Simulation summary

[r²SCAN+rVV10] BaHI (P4/nmm): change of the mean refractive index with pressure = 25.44 10⁻³ per GPa, largest stress-optic coefficient = 9.67 per TPa, largest acousto-optic figure of merit for longitudinal sound = 34.1 10⁻¹⁵ s³/kg
[HSE06] MgSO₄ (I4₁/amd): calculated least direct gap = 7.94 eV
[r2SCAN] Ga₃Mg (Pm3̄m): density = 5.45 g/cm³, cohesive energy = 2.60 eV/atom, states at Fermi level = 0.299 per eV per atom
[phonons alone in r²SCAN, at 300 K] ScNiAl5 (P4/mmm): mean free path of electrons at 300 K in r2SCAN = 16.9 nm
[PBEsol] Pt₃Li₃H₂ (Cmmm): net moment = 0.00 μB per atom
[r²SCAN+rVV10] ZrBr₄ (Cmmm): energy of formation = -1.52 eV per atom [measured: ZrBr4 (cubic, Pa-3): formation enthalpy = -759 kJ/mol]
[PBEsol] Al₂AcSi₂ (P3̄m1): resistivity at 300 K = 18.2 μΩ cm
[HSE06] AgCuI2 (P-4m2): calculated least direct gap = 2.42 eV
[r²SCAN+rVV10] Cs2I5Br (R3m): net moment = 0.00 μB per atom
[DD-RSH-CAM with spin-orbit coupling] SnKH₃ (Cm): calculated excess of the least direct gap over the band gap by DD-RSH-CAM = 0.60 eV
[r²SCAN+rVV10] Cd₄CsAs₂I₃ (P4₂/mmc): calculated band gap = 1.32 eV
[r2SCAN] LiSbO₂ (C2/c): net moment = 0.00 μB per atom
[r2SCAN] MoO₃ (P6₃): energy of formation = -2.06 eV per atom [measured: MoO3 (Pnma): formation enthalpy = -755.3 kJ/mol (298 K)]
[PBEsol, from the optical spectrum] PdIrLu₂ (Fm3̄m), wavelength: 633, thickness: 10: plasma energy of the free electrons = 5.82 eV
[r2SCAN] CaZnPH (P63mc): net moment = 0.00 μB per atom
[r2SCAN] NbTlCl₆ (C2/c): electronic permittivity = 4.41